Within HSE06, C replacing O neighboring Al replacing Hf (CO–AlHf) in HfZrO4 (HZO) [Pc, #7] (polar orthorhombic phase, Hf and Zr in alternate (001) planes, charge 0, spin 1/2, on the O site with 2 Hf and 1 Zr at a mean 2.11 Å, about C1 symmetry, nucleus: Al with 3 O at 1.77 to 1.85 Å and 1 C at 1.93 Å, part of the defect, 1.93 Å from the atom with the most spin) is found to have a ²⁷Al C_Q of -19.3 MHz, a quadrupolar asymmetry parameter η_Q of 0.55, an atomic spin population (Voronoi partitioning) of 0.012 electrons, a s-orbital spin population in the atom's PAW sphere of -0.005 electrons, a local p-channel spin population (PAW-sphere projection) of -0.001 electrons and a N_d↑ − N_d↓ in the atom's PAW sphere of 0.005 electrons. the reaction Zr(CH3O)(MeCp)(CH3)* → Zr(CH3O)(MeCp)* + CH3* on Si-terminated ZrSi2(021) (axes c < a < b) was studied in harmonic transition-state theory on r2SCAN+rVV10//rev-vdW-DF2 (remark: the same calculation in rev-vdW-DF2 missed its lab check on barriers; DFT didn't follow the whole path), where its log10(k_1/s⁻¹), forward step, T = 200 °C equals 9.7, its log10(k_1/s⁻¹), forward step, T = 300 °C equals 10.2, its log10(k_1/s⁻¹), forward step, T = 400 °C equals 10.5 and its log10(k_rev/s⁻¹) at 300 °C, per site at unit coverages equals 0.0. Within HSE06, B replacing C (BC) in 3C-silicon carbide (total magnetic moment 1 μB for q = 0 and 0 μB for q = -1) (remark: such energies were too low in their lab check) is found to have a vertical PL energy, conduction band electron captured by the defect at q = 0 of 1.13 eV, a Franck-Condon photoionization energy for electron release from charge -1 of 1.90 eV, a vertical emission energy for recombination of a valence band hole with the defect in charge state -1 of 0.33 eV and a vertical excitation energy from the VBM to the defect level, initial charge state 0 of 1.10 eV. An O atom (bonded to 2 Si at 1.62 to 1.68 Å with an angle of 129°; 2.1 Å from the defect's centre; 5.3 Å into the amorphous Si4O5N2 from the other interface) at a Si dangling bond (backed by two N and one O) with added Cl (charge 0; 4.2 Å into the amorphous Si4O5N2 from the interface) in a stack of Si4O5N2/Si(001) interface was studied in HSE06 (remark: one small model of the interface), where its IAO-derived net atomic charge q(O) in the ground state equals -0.90 e.